Relaxed structures from a DFT study of N on Se's site in Zn4SeS3 (P-43m)

They can include metastable forms and reference structures, such as a clean host or a free molecule. Learned potentials proposed many of the starting structures, and made any amorphous part.

A periodic cell (NS18Se5Zn24, charge -1), relaxed in r2SCAN:
48
Lattice="-5.4591 -5.4591 5.4591 -5.4591 5.4591 5.4591 -5.4591 0 -10.9182" pbc="T T T"
S -8.131 -0.008 -8.236
Zn -6.909 1.452 -6.869
N -10.918 -5.446 -5.457
S -8.249 -2.782 -5.468
Se -10.917 -0.01 -5.457
Se -5.484 0.015 -5.454
S -8.252 2.798 -5.479
Zn -9.784 -4.305 -4.33
Zn -6.896 -1.441 -4.091
Zn -9.521 1.43 -4.064
Zn -12.352 -1.402 -4.024
S -10.914 -2.791 -2.795
S -10.935 2.798 -2.797
S -8.197 -0.014 -2.74
S -2.669 0.011 -2.664
S -5.455 2.727 -2.727
Zn -12.336 1.454 -1.464
Zn -6.89 -4.089 -1.445
Zn -9.54 -1.449 -1.438
Zn -4.044 -1.398 -1.393
Zn -6.862 1.387 -1.393
Zn -9.534 4.07 -1.425
Zn -15.243 -1.12 -1.132
S -8.186 -2.748 -0.001
Se -10.923 0.006 -0.044
Se -5.451 0.009 0.038
S -8.186 2.747 -0.004
Zn -1.14 -1.121 1.13
Zn -9.489 -4.087 1.44
Zn -12.333 -1.397 1.389
Zn -6.833 -1.447 1.436
Zn -9.514 1.388 1.386
Zn -6.842 4.072 1.422
Zn -4.04 1.454 1.463
S -13.707 0.008 2.66
S -8.179 -0.01 2.732
S -10.919 2.725 2.722
S -5.459 -2.793 2.785
S -5.441 2.799 2.793
Zn -4.029 -1.4 4.019
Zn -9.48 -1.437 4.087
Zn -6.853 1.426 4.062
Zn -6.596 -4.31 4.325
Se -10.895 0.015 5.448
S -8.131 -2.787 5.46
S -8.124 2.795 5.469
Zn -9.466 1.449 6.864
S -8.242 -0.006 8.232

A periodic cell (NS18Se5Zn24, charge +1), relaxed in r2SCAN:
48
Lattice="-5.4591 -5.4591 5.4591 -5.4591 5.4591 5.4591 -5.4591 0 -10.9182" pbc="T T T"
Zn -6.742 -0.977 -9.546
Zn -6.943 1.22 -6.919
S -8.126 -2.786 -5.508
Se -5.409 0.015 -5.476
S -8.14 2.701 -5.505
Se -10.942 -0.055 -5.407
N -11.296 -4.715 -4.709
Zn -9.338 -4.381 -4.392
Zn -6.795 -1.429 -4.101
Zn -9.555 1.412 -4.083
S -11.307 -3.428 -3.42
S -13.598 0.018 -2.754
S -8.123 0.041 -2.798
S -10.881 2.87 -2.845
S -2.636 0.042 -2.574
Zn -6.826 -4.058 -1.455
Zn -12.209 1.486 -1.521
Zn -4.015 -1.393 -1.359
Zn -6.8 1.433 -1.384
Zn -9.474 4.069 -1.419
Zn -9.084 -1.099 -1.104
Se -10.877 0.024 -0.071
S -8.14 -2.789 0.037
Se -5.518 -0.07 0.033
S -8.144 2.768 0.001
Zn -12.243 -1.424 1.343
Zn -9.474 1.436 1.401
Zn -4.182 1.384 1.421
Zn -6.87 4.165 1.423
Zn -9.465 -4.106 1.49
Zn -6.825 -1.486 1.535
S -10.901 -2.726 2.696
S -13.586 -0.04 2.659
S -8.164 0.031 2.745
S -10.874 2.749 2.731
S -2.932 -0.07 2.768
S -5.522 2.774 2.78
S -5.499 -2.875 2.873
Zn -9.58 -1.324 4.005
Zn -4.13 -1.501 4.112
Zn -6.879 1.413 4.164
Zn -6.768 -4.109 4.493
S -8.413 -2.726 5.417
Se -10.9 0.066 5.466
S -8.079 2.865 5.547
Zn -6.999 -1.48 6.727
Zn -9.491 1.494 6.856
Zn -9.246 -1.639 9.239

A periodic cell (NS18Se5Zn24, charge +3, atomic moments summing to 1.3 μB), relaxed in r2SCAN with forces of up to 0.14 eV/Å left:
48
Lattice="-5.4591 -5.4591 5.4591 -5.4591 5.4591 5.4591 -5.4591 0 -10.9182" pbc="T T T"
Zn -6.889 -1.244 -9.473
Zn -7.134 1.077 -6.581
S -8.083 -2.721 -5.557
Se -5.37 0.01 -5.466
Se -10.902 -0.025 -5.404
S -8.186 2.761 -5.445
N -11.264 -4.744 -4.711
Zn -9.027 -4.302 -4.315
Zn -6.775 -1.412 -4.061
Zn -9.543 1.416 -4.021
S -11.248 -3.612 -3.6
S -8.118 0.034 -2.793
S -10.867 2.876 -2.821
S -13.652 0.07 -2.676
S -2.659 -0.002 -2.622
Zn -12.145 1.458 -1.489
Zn -6.757 -4.021 -1.417
Zn -4.061 -1.393 -1.38
Zn -6.809 1.441 -1.382
Zn -9.444 4.062 -1.403
Zn -9.06 -1.095 -1.09
Se -10.861 0.008 -0.054
S -8.128 -2.796 0.031
Se -5.513 -0.062 0.012
S -8.146 2.766 0
Zn -12.185 -1.426 1.376
Zn -9.456 1.428 1.402
Zn -4.236 1.388 1.4
Zn -6.845 4.127 1.393
Zn -9.452 -4.079 1.481
Zn -6.849 -1.444 1.493
S -10.883 -2.745 2.716
S -13.52 -0.053 2.721
S -10.862 2.742 2.705
S -5.498 -2.832 2.84
S -8.167 0.02 2.751
S -2.891 -0.016 2.761
S -5.523 2.759 2.782
Zn -3.825 3.811 3.791
Zn -9.582 -1.329 3.993
Zn -4.142 -1.482 4.079
Zn -6.886 1.401 4.127
Zn -6.902 -4.047 4.22
S -8.368 -2.739 5.445
Se -10.884 0.045 5.473
S -8.124 2.823 5.513
Zn -7.23 -1.134 6.554
Zn -9.531 1.481 6.853

A periodic cell (NS18Se5Zn24, charge +2, atomic moments summing to 0.7 μB), relaxed in r2SCAN with forces of up to 0.21 eV/Å left:
48
Lattice="-5.4591 -5.4591 5.4591 -5.4591 5.4591 5.4591 -5.4591 0 -10.9182" pbc="T T T"
Zn -6.762 -1.061 -9.513
Zn -6.966 1.16 -6.831
S -8.138 -2.777 -5.51
Se -5.39 -0.002 -5.458
S -8.13 2.714 -5.506
Se -10.903 -0.021 -5.437
N -11.373 -4.69 -4.665
Zn -9.297 -4.329 -4.34
Zn -6.785 -1.425 -4.069
Zn -9.524 1.419 -4.068
S -11.414 -3.485 -3.466
S -13.593 0.006 -2.761
S -8.122 0.038 -2.786
S -10.872 2.862 -2.835
S -2.628 0.036 -2.575
Zn -12.208 1.473 -1.524
Zn -6.821 -4.045 -1.442
Zn -4.019 -1.391 -1.364
Zn -6.798 1.435 -1.382
Zn -9.47 4.051 -1.404
Zn -9.068 -1.062 -1.059
Se -10.887 0.041 -0.057
S -8.139 -2.785 0.043
Se -5.519 -0.079 0.025
S -8.14 2.761 0.004
Zn -12.222 -1.425 1.353
Zn -9.466 1.437 1.411
Zn -4.221 1.377 1.414
Zn -6.872 4.161 1.411
Zn -9.453 -4.092 1.497
Zn -6.828 -1.476 1.533
S -10.893 -2.729 2.707
S -13.601 -0.044 2.665
S -10.872 2.741 2.736
S -2.926 -0.063 2.755
S -8.16 0.028 2.75
S -5.526 2.775 2.768
S -5.478 -2.877 2.851
Zn -9.575 -1.325 4.004
Zn -4.132 -1.499 4.093
Zn -6.883 1.419 4.143
Zn -6.774 -4.088 4.402
S -8.393 -2.744 5.424
Se -10.898 0.06 5.462
S -8.074 2.867 5.533
Zn -7.012 -1.373 6.636
Zn -9.476 1.482 6.829
Zn -9.236 -1.668 9.212

A periodic cell (NS18Se5Zn24, charge +1), relaxed in r2SCAN:
48
Lattice="-5.4591 -5.4591 5.4591 -5.4591 5.4591 5.4591 -5.4591 0 -10.9182" pbc="T T T"
Zn -6.872 1.233 -6.785
S -8.232 2.739 -5.567
S -8.172 -2.769 -5.549
Se -10.856 -0.008 -5.491
Se -5.544 -0.046 -5.239
Zn -9.704 -4.298 -4.792
Zn -9.504 1.427 -4.052
Zn -6.959 -1.518 -3.963
Zn -4.004 1.34 -3.922
S -10.886 2.852 -2.842
S -8.231 -0.018 -2.709
S -2.673 -0.04 -2.65
S -5.481 2.716 -2.693
S -8.81 -4.849 -2.513
S -10.313 -3.334 -2.528
Zn -12.29 1.476 -1.588
Zn -4.066 -1.418 -1.379
Zn -6.9 1.363 -1.363
Zn -6.887 -3.95 -1.266
Zn -9.368 -1.437 -1.281
Zn -9.697 4.096 -1.29
Se -10.93 0.017 -0.097
Se -5.451 0.014 0.032
S -8.231 2.769 -0.039
S -8.15 -2.7 0.21
Zn -11.995 -1.769 1.023
Zn -9.519 1.398 1.395
Zn -4.035 1.449 1.424
Zn -6.876 4.048 1.405
Zn -6.786 -1.346 1.528
S -2.626 0.007 2.62
S -5.447 2.768 2.734
S -5.442 -2.762 2.792
S -8.188 0.049 2.756
S -10.943 2.677 2.763
Zn -3.975 -1.382 3.947
Zn -9.501 -1.391 4.042
Zn -6.848 1.464 4.065
Zn -6.605 -4.326 4.214
Zn -4.364 4.281 4.182
N -5.476 5.421 5.32
S -8.147 -2.798 5.39
Se -10.94 -0.008 5.438
S -8.127 2.797 5.472
Zn -7.215 -1.082 6.507
Zn -6.587 4.342 6.524
Zn -9.527 1.49 6.818
S -8.255 0.022 8.186

A periodic cell (NS36Se11Zn48, charge -1), relaxed in r2SCAN:
96
Lattice="5.4591 10.9182 5.4591 5.4591 5.4591 -10.9182 -5.4591 10.9182 -5.4591" pbc="T T T"
Zn 1.394 14.979 -12.354
S 2.72 13.665 -10.921
Se -0.002 16.391 -10.934
S 2.717 19.105 -10.93
Zn 4.046 9.503 -9.524
Zn 1.385 12.332 -9.52
Zn -1.399 15.004 -9.522
Zn 4.061 14.992 -9.524
Zn 1.393 17.78 -9.517
Zn 4.06 20.438 -9.532
S 2.796 5.46 -8.252
S 5.462 8.136 -8.257
S 5.445 24.639 -8.26
S -0.011 8.213 -8.183
S 2.733 10.939 -8.192
S -0.005 13.671 -8.182
S 5.466 13.669 -8.185
S 2.733 16.392 -8.178
S 5.465 19.117 -8.182
S 2.744 21.861 -8.199
S -2.794 10.918 -8.125
Zn 4.049 6.873 -6.889
Zn 1.397 9.544 -6.858
Zn 6.837 9.481 -6.912
Zn -1.431 12.331 -6.871
Zn 4.066 12.336 -6.855
Zn 6.892 14.995 -6.858
Zn 1.417 20.47 -6.853
Zn 4.086 23.298 -6.9
Zn 1.392 15.005 -6.844
Zn 4.067 17.798 -6.833
Zn 6.894 20.415 -6.827
S 2.735 2.754 -5.469
S 2.737 8.211 -5.464
Se -0.018 10.931 -5.461
Se 5.491 10.931 -5.477
S -2.798 13.596 -5.46
S 2.735 13.673 -5.452
S 8.241 19.054 -5.469
Se 5.446 21.85 -5.466
S 8.257 13.728 -5.449
Se -0.02 16.39 -5.428
Se 5.474 16.396 -5.449
S 2.721 19.127 -5.436
Zn -4.33 12.071 -4.331
Zn 9.79 15.264 -4.33
Zn 1.399 6.873 -4.073
Zn -1.438 9.52 -4.063
Zn 4.075 9.545 -4.066
Zn 1.399 12.322 -4.069
Zn 6.908 12.365 -4.094
Zn -1.455 14.938 -4.083
Zn 4.066 15.01 -4.042
Zn 1.364 17.826 -4.013
Zn 6.88 17.798 -4.04
Zn 4.02 20.484 -4.015
S -2.797 10.936 -2.796
S -2.729 5.463 -2.728
S 2.726 5.479 -2.727
S -0.001 8.205 -2.739
S 5.468 8.213 -2.723
S 2.74 10.935 -2.728
S -0.013 13.645 -2.742
S 5.484 13.669 -2.74
S 2.719 16.403 -2.718
S 0.01 19.187 -2.663
Zn 1.393 4.043 -1.417
Zn -1.401 6.87 -1.402
Zn 4.063 6.877 -1.395
Zn 1.396 9.532 -1.399
Zn -1.445 12.3 -1.445
Zn 4.085 12.342 -1.396
Zn 1.387 14.978 -1.402
Zn 6.905 15.025 -1.44
Zn -1.401 17.818 -1.402
Zn 4.019 17.837 -1.373
Zn 1.131 20.723 -1.129
N -0.002 0.021 -0.003
Se -0.001 5.464 -0.002
S 2.737 8.211 0.006
Se -0.001 10.95 -0.003
Se 5.469 10.938 0.01
S 2.738 13.658 0.005
Se 0 16.393 -0.002
Se 5.453 16.391 -0.013
S 2.659 19.181 -0.016
Zn 1.405 6.865 1.403
Zn 4.064 9.538 1.43
Zn 1.438 12.311 1.437
Zn 6.878 12.337 1.419
Zn 4.091 14.957 1.435
Zn 1.404 17.807 1.402
S 2.732 5.466 2.731
S 2.791 10.946 2.79
S 5.449 13.594 2.78
Zn 4.324 12.071 4.323

A periodic cell (NS36Se11Zn48, charge +1), relaxed in r2SCAN:
96
Lattice="5.4591 10.9182 5.4591 5.4591 5.4591 -10.9182 -5.4591 10.9182 -5.4591" pbc="T T T"
Zn 4.045 12.267 -12.315
Zn 1.374 14.944 -12.339
Zn 4.048 23.281 -12.266
Se -0.051 16.371 -10.98
Se 5.426 10.853 -10.9
S 2.717 13.627 -10.941
Se 5.471 16.357 -10.892
S 2.715 19.029 -10.921
Se 5.415 21.811 -10.916
N 5.045 6.183 -10.178
Zn 3.884 9.429 -9.674
Zn 1.397 12.28 -9.552
Zn 6.795 12.305 -9.527
Zn -1.421 14.964 -9.543
Zn 4.033 14.959 -9.534
Zn 1.316 17.735 -9.516
Zn 4.027 20.405 -9.504
Zn 6.767 23.232 -9.491
Zn 6.896 17.72 -9.438
S 5.012 7.479 -8.887
S 5.384 24.671 -8.268
S 2.714 10.847 -8.227
S 0 13.628 -8.232
S 5.441 13.641 -8.189
S 2.678 16.348 -8.223
S 5.394 19.056 -8.214
S 2.69 21.839 -8.217
S 8.124 21.835 -8.192
S 8.267 16.393 -8.039
Zn 3.88 6.7 -6.945
Zn 1.361 9.462 -6.9
Zn -1.352 12.313 -6.887
Zn 4.024 12.287 -6.922
Zn 1.379 14.95 -6.878
Zn 3.992 17.743 -6.882
Zn 1.359 20.443 -6.871
Zn 6.723 20.465 -6.93
Zn 3.997 23.308 -6.92
Zn 6.85 14.964 -6.847
Zn 7.192 9.799 -6.578
Zn 9.587 17.728 -6.444
S 2.726 8.146 -5.517
Se -0.01 10.869 -5.483
Se 5.438 10.921 -5.475
S -2.727 13.587 -5.492
S 2.692 13.589 -5.495
Se -0.04 16.33 -5.469
Se 5.363 16.323 -5.49
S 2.673 19.087 -5.478
S 7.929 19.099 -5.524
Se 5.377 21.884 -5.504
S 8.269 13.77 -5.419
Zn -3.922 11.975 -4.372
Zn 1.398 6.815 -4.085
Zn -1.358 9.455 -4.055
Zn 4.033 9.471 -4.083
Zn 1.382 12.267 -4.081
Zn 6.878 12.391 -4.081
Zn -1.397 14.899 -4.055
Zn 3.993 14.926 -4.081
Zn 9.594 15.379 -4.087
Zn 1.368 17.725 -4.085
Zn 6.693 17.75 -4.068
Zn 4.018 20.437 -4.121
S -2.716 10.851 -2.767
S 2.692 10.86 -2.754
S 5.366 13.58 -2.751
S -2.697 16.399 -2.764
S 2.712 5.428 -2.727
S 0.006 8.13 -2.724
S 5.422 8.173 -2.732
S 0.001 13.601 -2.73
S 2.675 16.333 -2.73
S 7.924 16.29 -2.722
S -0.03 19.103 -2.737
S 5.343 19.096 -2.726
S 2.692 21.859 -2.733
Zn 1.64 20.18 -1.653
Zn 1.378 4.028 -1.413
Zn 4.026 6.841 -1.392
Zn 1.376 9.481 -1.389
Zn -1.384 12.264 -1.421
Zn 3.991 12.255 -1.402
Zn 1.371 14.934 -1.37
Zn 6.707 14.88 -1.362
Zn 4.019 17.693 -1.391
S 2.704 8.166 0.026
Se 5.413 10.893 0.006
S 2.701 13.602 0.026
S 8.118 13.633 0.019
S 2.687 19.083 0.022
Se 5.382 16.319 0.063
Zn 3.988 9.547 1.421
Zn 6.76 12.326 1.416
Zn 4.006 14.894 1.49
S 5.392 13.554 2.862

A periodic cell (NS36Se11Zn48, charge +2, atomic moments summing to 0.7 μB), relaxed in r2SCAN:
96
Lattice="5.4591 10.9182 5.4591 5.4591 5.4591 -10.9182 -5.4591 10.9182 -5.4591" pbc="T T T"
Zn 4.037 12.298 -12.33
Zn 1.373 14.927 -12.307
Zn 4.062 23.282 -12.271
Zn 1.764 20.765 -12.001
Se 5.443 10.885 -10.919
S 2.723 13.629 -10.926
Se -0.03 16.361 -10.947
Se 5.473 16.364 -10.901
S 2.716 19.037 -10.925
Se 5.416 21.809 -10.915
N 4.951 6.222 -10.146
Zn 3.864 9.531 -9.733
Zn 1.392 12.287 -9.545
Zn 6.804 12.336 -9.525
Zn -1.428 14.957 -9.531
Zn 4.037 14.975 -9.529
Zn 6.895 17.735 -9.452
Zn 1.33 17.753 -9.503
Zn 4.033 20.405 -9.498
Zn 6.78 23.219 -9.501
S 4.916 7.425 -8.947
S 5.405 24.658 -8.252
S -2.763 10.945 -8.181
S 2.729 10.866 -8.215
S -0.006 13.631 -8.225
S 5.456 13.669 -8.187
S 2.683 16.36 -8.212
S 5.401 19.059 -8.211
S 2.697 21.842 -8.214
S 8.132 21.841 -8.185
S 8.279 16.403 -8.049
Zn 1.373 9.48 -6.889
Zn -1.346 12.309 -6.883
Zn 4.048 12.324 -6.914
Zn 1.379 14.955 -6.879
Zn 3.996 17.756 -6.868
Zn 1.368 20.441 -6.869
Zn 6.718 20.473 -6.934
Zn 3.995 23.297 -6.91
Zn 3.865 6.641 -6.838
Zn 6.863 14.991 -6.837
Zn 9.571 17.783 -6.539
S 2.737 8.164 -5.507
Se -0.006 10.883 -5.476
Se 5.447 10.95 -5.464
S -2.747 13.601 -5.493
S 2.696 13.602 -5.494
Se -0.041 16.339 -5.477
Se 5.369 16.332 -5.479
S 2.683 19.097 -5.465
S 7.94 19.106 -5.516
Se 5.385 21.883 -5.494
S 8.28 13.778 -5.421
Zn -3.875 12.049 -4.296
Zn 1.396 6.825 -4.082
Zn -1.35 9.464 -4.068
Zn 4.055 9.492 -4.071
Zn 1.394 12.276 -4.081
Zn 6.888 12.405 -4.062
Zn -1.385 14.923 -4.052
Zn 3.993 14.931 -4.075
Zn 1.374 17.723 -4.088
Zn 6.673 17.766 -4.061
Zn 4.024 20.448 -4.109
Zn 9.587 15.287 -4.039
S -2.736 10.848 -2.755
S 2.707 10.877 -2.755
S -2.697 16.413 -2.766
S 2.717 5.441 -2.734
S 0.008 8.15 -2.731
S 5.429 8.179 -2.728
S -0.002 13.605 -2.738
S 5.382 13.602 -2.743
S 2.678 16.338 -2.728
S 7.945 16.308 -2.724
S -0.021 19.102 -2.741
S 5.355 19.111 -2.711
Zn 1.662 20.155 -1.667
Zn 1.377 4.05 -1.432
Zn 4.027 6.854 -1.393
Zn 1.386 9.499 -1.4
Zn -1.373 12.28 -1.417
Zn 4.006 12.276 -1.397
Zn 1.371 14.937 -1.374
Zn 4.021 17.696 -1.393
Zn 6.715 14.889 -1.348
S 2.71 8.183 0.022
Se 5.422 10.901 -0.002
S 2.704 13.612 0.022
S 8.126 13.635 0.018
S 2.694 19.084 0.028
Se 5.389 16.332 0.062
Zn 4.01 9.552 1.416
Zn 6.776 12.313 1.404
Zn 4 14.912 1.474
S 5.408 13.571 2.841

A periodic cell (NS18Se5Zn24, charge +2, net moment 1 μB), relaxed in HSE06 with forces of up to 0.14 eV/Å left:
48
Lattice="-5.4591 -5.4591 5.4591 -5.4591 5.4591 5.4591 -5.4591 0 -10.9182" pbc="T T T"
Zn -6.766 -1.086 -9.507
Zn -6.966 1.148 -6.803
S -8.13 -2.767 -5.518
S -8.125 2.719 -5.498
Se -10.905 -0.003 -5.447
Se -5.384 -0.002 -5.445
N -11.395 -4.696 -4.674
Zn -9.28 -4.313 -4.334
Zn -6.786 -1.432 -4.065
Zn -9.525 1.429 -4.07
S -11.434 -3.511 -3.494
S -8.128 0.033 -2.797
S -10.87 2.865 -2.83
S -13.595 0.016 -2.749
S -2.625 0.029 -2.575
Zn -12.199 1.477 -1.522
Zn -6.809 -4.044 -1.444
Zn -4.024 -1.392 -1.36
Zn -6.81 1.433 -1.386
Zn -9.46 4.043 -1.395
Zn -9.083 -1.082 -1.077
Se -10.886 0.046 -0.055
S -8.136 -2.793 0.039
Se -5.517 -0.064 0.023
S -8.136 2.758 0.011
Zn -12.217 -1.421 1.355
Zn -9.463 1.428 1.408
Zn -4.204 1.377 1.415
Zn -6.861 4.155 1.412
Zn -9.448 -4.093 1.506
Zn -6.825 -1.475 1.52
S -10.9 -2.737 2.708
S -13.597 -0.046 2.673
S -10.862 2.737 2.732
S -5.486 -2.868 2.849
S -2.91 -0.065 2.76
S -8.162 0.013 2.751
S -5.519 2.768 2.765
Zn -9.585 -1.333 4.005
Zn -4.132 -1.493 4.089
Zn -6.892 1.429 4.13
Zn -6.794 -4.071 4.379
S -8.389 -2.733 5.431
Se -10.896 0.065 5.47
S -8.079 2.864 5.541
Zn -7.024 -1.342 6.626
Zn -9.481 1.486 6.841
Zn -9.24 -1.667 9.218

A periodic cell (NS18Se5Zn24, charge +1), relaxed in HSE06 with forces of up to 0.20 eV/Å left:
48
Lattice="-5.4591 -5.4591 5.4591 -5.4591 5.4591 5.4591 -5.4591 0 -10.9182" pbc="T T T"
Zn -6.745 -0.967 -9.539
Zn -6.94 1.22 -6.909
S -8.124 -2.793 -5.515
Se -5.401 0.013 -5.471
S -8.143 2.704 -5.506
Se -10.94 -0.03 -5.418
N -11.295 -4.718 -4.71
Zn -9.346 -4.384 -4.39
Zn -6.795 -1.438 -4.103
Zn -9.545 1.419 -4.076
S -11.322 -3.431 -3.422
S -10.886 2.877 -2.86
S -13.595 0.015 -2.755
S -8.116 0.029 -2.8
S -2.63 0.037 -2.571
Zn -6.82 -4.047 -1.464
Zn -12.205 1.495 -1.537
Zn -4.011 -1.397 -1.355
Zn -6.817 1.441 -1.384
Zn -9.47 4.061 -1.429
Zn -9.094 -1.102 -1.105
Se -10.895 0.036 -0.066
S -8.13 -2.788 0.039
Se -5.53 -0.063 0.016
S -8.148 2.779 0.009
Zn -12.238 -1.436 1.348
Zn -9.47 1.43 1.396
Zn -4.192 1.378 1.418
Zn -6.862 4.155 1.433
Zn -9.457 -4.105 1.494
Zn -6.814 -1.484 1.535
S -10.898 -2.735 2.706
S -13.576 -0.046 2.658
S -8.167 0.018 2.742
S -10.861 2.749 2.721
S -2.936 -0.063 2.775
S -5.521 2.761 2.79
S -5.501 -2.889 2.87
Zn -9.583 -1.326 4.011
Zn -4.134 -1.504 4.109
Zn -6.898 1.418 4.16
Zn -6.767 -4.111 4.498
S -8.415 -2.729 5.424
Se -10.909 0.078 5.473
S -8.069 2.876 5.559
Zn -6.996 -1.471 6.716
Zn -9.48 1.497 6.855
Zn -9.252 -1.638 9.239

A periodic cell (NS18Se5Zn24, charge -1), relaxed in HSE06:
48
Lattice="-5.4591 -5.4591 5.4591 -5.4591 5.4591 5.4591 -5.4591 0 -10.9182" pbc="T T T"
S -8.136 -0.002 -8.239
Zn -6.906 1.444 -6.861
S -8.246 -2.793 -5.463
S -8.252 2.796 -5.479
Se -5.476 0.013 -5.444
Zn -9.791 -4.31 -4.331
Zn -6.902 -1.438 -4.091
Zn -9.524 1.423 -4.068
Zn -12.351 -1.397 -4.021
S -10.919 -2.793 -2.788
S -10.936 2.797 -2.801
S -8.191 -0.006 -2.733
S -2.67 0.01 -2.67
S -5.46 2.73 -2.728
Zn -12.331 1.449 -1.464
Zn -6.884 -4.087 -1.444
Zn -9.537 -1.448 -1.443
Zn -4.041 -1.397 -1.392
Zn -6.856 1.388 -1.384
Zn -9.535 4.074 -1.427
Zn -15.241 -1.115 -1.133
S -8.189 -2.749 -0.005
Se -10.921 0.003 -0.046
Se -5.455 -0.001 0.042
S -8.19 2.751 -0.002
Zn -1.137 -1.111 1.132
Zn -9.49 -4.085 1.44
Zn -6.839 -1.453 1.437
Zn -12.337 -1.393 1.388
Zn -9.518 1.385 1.383
Zn -6.84 4.072 1.421
Zn -4.045 1.453 1.454
S -13.706 0.016 2.663
S -8.18 -0.01 2.731
S -10.918 2.731 2.719
S -5.458 -2.79 2.789
S -5.438 2.797 2.796
Zn -4.02 -1.4 4.021
Zn -9.476 -1.441 4.085
Zn -6.855 1.427 4.064
Zn -6.593 -4.314 4.326
Se -10.895 0.011 5.442
N -5.459 -5.447 5.457
S -8.125 -2.785 5.46
Se -5.46 -0.009 5.452
S -8.123 2.799 5.477
Zn -9.473 1.449 6.86
S -8.245 -0.004 8.231

A periodic cell (NS18Se5Zn24, net moment 1 μB), relaxed in HSE06 with forces of up to 0.12 eV/Å left:
48
Lattice="-5.4591 -5.4591 5.4591 -5.4591 5.4591 5.4591 -5.4591 0 -10.9182" pbc="T T T"
Zn -6.914 1.467 -6.844
S -8.267 -2.829 -5.462
S -8.263 2.842 -5.482
Se -5.51 0.01 -5.446
Zn -9.708 -4.357 -4.23
Zn -6.917 -1.451 -4.076
Zn -9.524 1.44 -4.081
S -10.912 -2.825 -2.802
S -10.93 2.852 -2.825
S -8.209 0 -2.748
S -2.7 -0.011 -2.693
S -5.459 2.724 -2.723
Zn -12.311 1.469 -1.473
Zn -6.87 -4.077 -1.426
Zn -9.527 -1.456 -1.448
Zn -4.079 -1.393 -1.397
Zn -6.863 1.377 -1.388
Zn -9.53 4.078 -1.394
Zn -15.154 -1.065 -1.221
Se -10.916 0.011 -0.066
S -8.192 -2.755 -0.001
S -8.187 2.744 -0.002
Se -5.462 0.001 0.063
Zn -1.23 -1.061 1.223
Zn -9.514 -4.08 1.426
Zn -6.857 -1.459 1.449
Zn -12.305 -1.393 1.386
Zn -9.514 1.38 1.386
Zn -6.841 4.078 1.394
Zn -4.072 1.469 1.462
S -13.68 -0.008 2.688
S -8.17 0.001 2.746
S -2.715 0.014 2.716
S -10.925 2.722 2.717
S -5.468 -2.834 2.808
S -5.44 2.842 2.809
Zn -4.053 -1.425 4.043
Zn -9.468 -1.448 4.074
Zn -6.845 1.443 4.068
Zn -6.696 -4.359 4.249
Se -10.868 0.019 5.442
S -8.121 -2.82 5.455
Se -5.459 -0.003 5.455
S -8.106 2.853 5.471
Zn -9.46 1.468 6.846
Zn -6.867 -1.426 6.868
S -8.2 0.011 8.193
N -10.897 0.021 10.892

A periodic cell (NS18Se5Zn24, charge +3, net moment 2 μB), relaxed in HSE06 with forces of up to 0.16 eV/Å left:
48
Lattice="-5.4591 -5.4591 5.4591 -5.4591 5.4591 5.4591 -5.4591 0 -10.9182" pbc="T T T"
Zn -6.891 -1.273 -9.473
Zn -7.148 1.074 -6.58
S -8.074 -2.694 -5.541
Se -5.358 0.024 -5.476
Se -10.904 -0.005 -5.418
S -8.182 2.762 -5.442
N -11.289 -4.759 -4.736
Zn -9.022 -4.27 -4.286
Zn -6.737 -1.396 -4.054
Zn -9.538 1.423 -4.023
S -11.266 -3.636 -3.633
S -8.112 0.036 -2.797
S -10.872 2.864 -2.815
S -13.659 0.075 -2.685
S -2.672 -0.007 -2.634
Zn -12.17 1.479 -1.496
Zn -6.772 -4.037 -1.413
Zn -4.052 -1.395 -1.369
Zn -6.807 1.432 -1.384
Zn -9.453 4.045 -1.401
Zn -9.067 -1.083 -1.083
Se -10.877 0.022 -0.058
S -8.115 -2.782 0.038
Se -5.501 -0.05 0.023
S -8.148 2.745 0.002
Zn -12.168 -1.441 1.373
Zn -9.464 1.418 1.403
Zn -4.221 1.396 1.422
Zn -6.864 4.124 1.388
Zn -9.445 -4.067 1.475
Zn -6.834 -1.439 1.499
S -10.872 -2.754 2.723
S -13.52 -0.079 2.722
S -10.857 2.732 2.726
S -5.492 -2.825 2.84
S -8.167 0.009 2.753
S -2.883 -0.028 2.753
S -5.526 2.768 2.774
Zn -9.576 -1.345 4.006
Zn -4.144 -1.471 4.089
Zn -6.882 1.408 4.113
Zn -6.926 -4.035 4.184
S -8.352 -2.743 5.462
Se -10.888 0.036 5.479
S -8.13 2.811 5.511
Zn -7.225 -1.12 6.554
Zn -9.537 1.486 6.849
Zn -9.28 -1.646 9.249

A periodic cell (NS18Se5Zn24, charge +2, net moment 1 μB), relaxed in DD-RSH-CAM with forces of up to 0.17 eV/Å left:
48
Lattice="-5.4591 -5.4591 5.4591 -5.4591 5.4591 5.4591 -5.4591 0 -10.9182" pbc="T T T"
Zn -6.765 -1.084 -9.503
Zn -6.96 1.155 -6.798
S -8.12 -2.76 -5.522
S -8.126 2.73 -5.498
Se -10.907 -0.005 -5.444
Se -5.379 0 -5.443
N -11.404 -4.686 -4.665
Zn -9.269 -4.303 -4.327
Zn -6.784 -1.431 -4.068
Zn -9.523 1.434 -4.079
S -11.422 -3.514 -3.497
S -8.133 0.032 -2.807
S -10.861 2.878 -2.837
S -13.597 0.023 -2.744
S -2.619 0.029 -2.562
Zn -12.194 1.488 -1.533
Zn -6.808 -4.048 -1.444
Zn -4.026 -1.396 -1.358
Zn -6.81 1.424 -1.391
Zn -9.454 4.048 -1.39
Zn -9.096 -1.102 -1.095
Se -10.89 0.044 -0.07
S -8.145 -2.808 0.038
Se -5.527 -0.078 0.024
S -8.132 2.753 0.01
Zn -12.211 -1.42 1.351
Zn -9.465 1.419 1.401
Zn -4.216 1.378 1.412
Zn -6.862 4.16 1.408
Zn -9.444 -4.104 1.515
Zn -6.83 -1.493 1.522
S -10.9 -2.741 2.706
S -13.589 -0.047 2.675
S -8.16 0.009 2.747
S -10.859 2.733 2.729
S -2.912 -0.057 2.759
S -5.531 2.774 2.768
S -5.486 -2.879 2.855
Zn -9.587 -1.333 4.002
Zn -4.133 -1.49 4.089
Zn -6.895 1.426 4.131
Zn -6.797 -4.07 4.383
S -8.396 -2.734 5.432
Se -10.888 0.068 5.472
S -8.072 2.871 5.548
Zn -7.021 -1.347 6.636
Zn -9.475 1.49 6.843
Zn -9.262 -1.648 9.23
